DFT results

Calculations on a (20-21)-oriented surface of Be<sub>2</sub>Pt<sub>3</sub> (P-3m1, #164) with DFT-r2SCAN yield a work function Φ of 5.0 eV.

Calculations on a (0001)-oriented surface of CaSiZn (P-6m2, #187) with DFT-r2SCAN yield a work function Φ of 1.8 eV.

Calculations on a (10-13)-oriented surface of As<sub>2</sub>CaNi<sub>2</sub>Zr (P6<sub>3</sub>/mmc, #194) (nonmagnetic calculation) with r²SCAN+rVV10 yield a work function Φ of 3.7 eV.

With DFT-r2SCAN, we obtain for a (11-20)-oriented surface of HfZr (P-6m2, #187) a work function Φ of 3.1 eV.

With DFT-r2SCAN, we obtain for a (100)-oriented surface of C<sub>4</sub>ScTa<sub>4</sub> (I4/m, #87) a work function Φ of 3.3 eV.

With DFT-r2SCAN, we obtain for the (510) surface of Cu6Sn5 (C2/c) a work function Φ of 4.5 eV.

Calculations on the (321) surface of Nb6AlSn (Pm-3) with DFT-r2SCAN yield a work function Φ of 3.9 eV.

Calculations on the (201) surface of LaPd3Pt2 (Cmmm) with DFT-r2SCAN yield a work function Φ of 4.3 eV.

With DFT-r2SCAN, we obtain for a (210)-oriented surface of AlEr<sub>2</sub> (Pnma, #62) a work function Φ of 3.6 eV.

Calculations on a (100)-oriented surface of NbO<sub>4</sub>Ta (I4<sub>1</sub>/a, #88) with DFT-r2SCAN yield a work function Φ of 3.6 eV.

Calculations on the (100) surface of V5Si3 (I4/mcm) with DFT-PBEsol yield a work function Φ of 3.7 eV.

With DFT-r2SCAN, we obtain for the (210) surface of CsCl-type IrGa (Pm-3m) a work function Φ of 4.7 eV.

With r²SCAN+rVV10, we obtain for a (102)-oriented surface of Cu<sub>2</sub>MnTe<sub>3</sub> (Pmmn, #59) a work function Φ of 5.2 eV.

Calculations on a (012)-oriented surface of RhSiTa (Pnma, #62) with DFT-r2SCAN yield a work function Φ of 4.4 eV.

Calculations on a (111)-oriented surface of B<sub>2</sub>Co<sub>5</sub>GaSc<sub>2</sub> (P4/mbm, #127) (nonmagnetic calculation) with DFT-PBEsol yield a work function Φ of 3.9 eV.

With DFT-r2SCAN, we obtain for a (210)-oriented surface of ScSiW (Pnma, #62) a work function Φ of 4.3 eV.

Calculations on a (103)-oriented surface of Ga<sub>4</sub>Ti<sub>2</sub>Zr (I4/mmm, #139) with DFT-r2SCAN yield a work function Φ of 3.8 eV.

Calculations on a (10-11)-oriented surface of alpha-AsMn (P6<sub>3</sub>/mmc, #194) with DFT-r2SCAN yield a work function Φ of 4.1 eV.

Calculations on a (10-11)-oriented surface of RhRu<sub>3</sub> (P6<sub>3</sub>/mmc, #194) with DFT-r2SCAN yield a work function Φ of 4.6 eV.

Calculations on a (411)-oriented surface of Pd<sub>8</sub>Si (I4/mmm, #139) with DFT-r2SCAN yield a work function Φ of 4.8 eV.

Calculations on a (001)-oriented surface of CoSi<sub>4</sub> (I4/mmm, #139) (nonmagnetic calculation) with DFT-r2SCAN yield a work function Φ of 5.0 eV.

Calculations on the (100) surface of BiSc3Te2 (Cmcm) with r²SCAN+rVV10 yield a work function Φ of 3.4 eV.

With r²SCAN+rVV10, we obtain for a (11-23)-oriented surface of OSc<sub>6</sub> (R-3, #148) a work function Φ of 3.5 eV.

With r²SCAN+rVV10, we obtain for a (103)-oriented surface of As<sub>3</sub>LaTh<sub>2</sub> (Immm, #71) a work function Φ of 3.0 eV.

With DFT-r2SCAN, we obtain for the (110) surface of ZrAu2 (I4/mmm) a work function Φ of 4.4 eV.

With DFT-r2SCAN, we obtain for a (0001)-oriented surface of Ga<sub>2</sub>MoTi<sub>3</sub> (P-3m1, #164) a work function Φ of 3.5 eV.

With DFT-r2SCAN, we obtain for the (112) surface of Sm5TlGa2 (I4/mcm) a work function Φ of 2.8 eV.

With DFT-r2SCAN, we obtain for a (001)-oriented surface of As<sub>2</sub>Pt<sub>2</sub>Sr (P2<sub>1</sub>/c, #14) a work function Φ of 3.9 eV.

With DFT-r2SCAN, we obtain for the (11-22) surface of YRh5 (P6/mmm) a work function Φ of 4.3 eV.

Calculations on a (113)-oriented surface of Fe<sub>3</sub>GaPt<sub>4</sub> (P4/mmm, #123) with DFT-r2SCAN yield a work function Φ of 4.6 eV.

With DFT-r2SCAN, we obtain for a (010)-oriented surface of Co<sub>2</sub>Sc<sub>3</sub>Si<sub>3</sub> (Cmcm, #63) a work function Φ of 3.3 eV.

Calculations on a (001)-oriented surface of Mn<sub>11</sub>Pb<sub>8</sub> (Pnma, #62) with DFT-r2SCAN yield a work function Φ of 4.0 eV.